Q: What does DFT-LDA give for the Ru-Co-Ni compound Ru3Co2Ni (space group P-3m1, trigonal) (remark: doubtful)?
A: The mean atomic volume is 11.7 Å³/atom.